At the DD-PBE0 on HSE06 geometries level, a defect pair of a Mg-for-In substitution and a Si-for-In substitution (Mg_In–Si_In) in bixbyite In₂O₃ (No. 206) (charge +1, spin 1/2, on the In site with 6 O at a mean 2.18 Å and the In site with 6 O at a mean 2.19 Å, about C1 symmetry, nucleus: In with 6 O at 2.12 to 2.29 Å, 2.24 Å from the atom with the most spin) (remark: a lower, rearranged state exists) shows a CQ(¹¹⁵In) of 164 MHz and a local spin population from Voronoi analysis of -0.005 electrons.

According to PBEsol on HSE06 geometries, Mn on Ga's site in InGaZnO4 (P2/m) (Ga and Zn ordered in rows, charge -1, spin 5/2, about Cs symmetry, nucleus: In with 6 O at 2.15 to 2.22 Å, 3.63 Å from the atom with the most spin, mean of 2 alike) has a CQ(¹¹⁵In) of 157 MHz and a local spin population from Voronoi analysis of 0.004 electrons.